When Ba2SrTeO6 (R-3) is calculated with r2SCANh, the low-frequency dielectric constant is 16.0.

When Ta3Se2 (I4/mmm) is calculated with optB86b-vdW (remark: with spin-orbit coupling), the energy above the lowest-energy combination of other phases is 31 meV atom⁻¹.

When chalcopyrite AgAlTe2 is calculated with perturbation theory (r2SCAN), the high-frequency dielectric constant used as input to AMSET is 7.6.

When Sm2Mn2O7 (Fd-3m) is calculated with r²SCAN, the average volume per atom is 11.5 A^3/atom.

We ran r²SCAN on ScAsO3 (R3m) and found that its r2SCAN phonon thermal conductivity in the a direction at 300 K from Boltzmann transport theory is 13.51 W/mK, its phonon thermal conductivity along b at 300 K from r²SCAN Boltzmann transport calculations is 13.51 W/mK, its lattice thermal conductivity along the c axis at 300 K (BTE, r2SCAN) is 9.72 W/mK, its phonon mean free path at 50% cumulative lattice thermal conductivity at 300 K (BTE, r2SCAN) is 90.8 nm, its isotropic average of the lattice thermal conductivity tensor at 300 K without isotopic disorder (phonon Boltzmann equation, r2SCAN meta-GGA) is 12.25 W/mK and its four-phonon scattering rate of heat-carrying phonons normalized to their total rate at 300 K (Boltzmann equation, r2SCAN functional) is 7.9 %.

When AlRhO3 (P6_3/mmc) is calculated with r²SCAN, the formation enthalpy is -2.08 eV/atom.

We ran r²SCAN on Rh2Au (P-3m1) and found that its average volume per atom is 15.0 A^3/atom.

When Ti2AlN(10-10) surface (P6_3/mmc) is calculated with r²SCAN, the surface energy σ is 1.87 J/m².

We ran r²SCAN on Tl3MnO6 (R-3) and found that its G is 33 GPa and its E-modulus is 92 GPa.

We ran r²SCAN on Dion–Jacobson layered perovskite RbCa2Nb3O10 and found that its compression modulus is 100 GPa.

When Bi24V2O41 (P222) is calculated with PBEsol, the net spin moment is 0.00 Bohr magnetons per atom.

When ZrSnO4 (P2/c) (start: r²SCAN) is calculated with G₀W₀@r2SCAN, the G0W0-corrected r2SCAN minimum direct band gap is 5.79 eV and the energy difference between the lowest direct and fundamental quasiparticle gaps (G₀W₀, r²SCAN starting point) is 0.09 eV.

When perovskite CaCrO3 is calculated with r2SCAN with the gap of HSE06, with independent particles, the film extinction coefficient at 248 nm is 0.94 and the film refractive index at 248 nm is 2.63.

We ran r²SCAN on the (10-10) surface of BaVTeO6 (P-31c) and found that its surface energy σ is 0.44 J/m².

We ran r²SCAN on the (100) surface of YF3 (Pm-3m) (remark: may be polar) and found that its surface energy σ is 1.88 J/m².

We ran r²SCAN on Si2BP (I-42d) and found that its lattice thermal conductivity along the most conductive direction at 300 K (BTE, r2SCAN) is 164.60 W/mK.